Calculated properties

We ran optPBE-vdW on SnCoAu<sub>2</sub> (space group Fm-3m, cubic) (remark: not the ground state) and found that its volume is 18.2 Å³ per atom.
We ran DFT-HSE06 on Ca<sub>2</sub>K<sub>3</sub>F<sub>7</sub> (space group I4/mmm, tetragonal) and found that its computed band gap is 8.07 eV.
When Zn<sub>2</sub>HgMgTeSe<sub>3</sub> (space group Cm, monoclinic) (Cm atomic arrangement with 50% mixed pairs) is calculated with PET-OMAD-S+D3(BJ) (machine-learned potential), the energy of formation is -0.54 eV per atom.
We ran HSEsol on B<sub>7</sub>As<sub>3</sub>Sb<sub>4</sub> (space group R3, rhombohedral) (-2.4% (0001) biaxial strain) and found that its computed smallest direct gap is 2.309 eV.
When FrKScAgCl6 (space group F-43m) is calculated with TM, the onset of strong absorption (10 per μm) is 4.146 eV, the reflectance at 589 nm is 10.97 %, the refractive index at 589 nm is 1.991, the extinction coefficient at 589 nm is 0.000, the refractive index at 193 nm is 1.945 and the extinction coefficient at 193 nm is 0.287.
We ran DFT-r2SCAN on Y<sub>4</sub>CaSrO<sub>8</sub> (space group F-43m, cubic) and found that its volume is 16.3 Å³ per atom.
When MoW (space group Fd-3m, cubic) is calculated with DFT (LDA), the bulk modulus is 320 GPa.
We ran MACE-MPA-0+D3(BJ) (machine-learned potential) on Sn<sub>3</sub>Cd<sub>3</sub>S<sub>4</sub>Se<sub>2</sub> (space group C2/m, monoclinic) and found that its energy of formation is -0.56 eV per atom.
We ran DFT-HSE06 on Ta3Pd (space group Cmcm) and found that its volume is 17.2 Å³ per atom.
We ran HSE06+D3(BJ) on C26H26S2 (space group P-1) (at 3 GPa) (remark: doubtful: the cell isn't fully relaxed) and found that its mean electron mass is 2.22 electron masses.
We ran evGW0@r2SCAN on Cs2La2TeSe3 (space group P3m1) (+3% biaxial strain in the (11-20) plane) and found that its computed band gap is 2.80 eV.
We ran PET-OMat-S (machine-learned potential) on Zn<sub>2</sub>Ca<sub>6</sub>N (space group Fm-3m, cubic) and found that its longitudinal speed of sound in a polycrystal is 4.269 km/s, its transverse speed of sound in a polycrystal is 2.148 km/s and its elastic Debye temperature is 236.7 K.
When pyrochlore lanthanum stannate (uniaxially strained by -1% along [001]) is calculated with WC, the mean electron mass is 0.32 electron masses.
We ran DFT-r2SCAN on Al<sub>3</sub>Ga<sub>2</sub>P<sub>5</sub> (space group Cm, monoclinic) (uniaxially strained by +0.75% along [100]) and found that its computed smallest direct gap is 2.349 eV.
When Cr<sub>2</sub>V<sub>2</sub>C<sub>3</sub> (space group C2/m, monoclinic) (+0.5% (001) biaxial strain) is calculated with DFT-r2SCAN, the longest distance from C to its first shell of neighbours is 2.070 Å and the strain normal to the (001) plane is -0.257 %.
We ran GLLB-SC on BeCdGe2P4 (space group I-4) and found that its hole mass (harmonic mean over directions) is 0.258 m_e.